DFT results

r2SCAN+U run on Mn2Sc2O7 (Fd-3m, No. 227) finished: bulk modulus = 225 GPa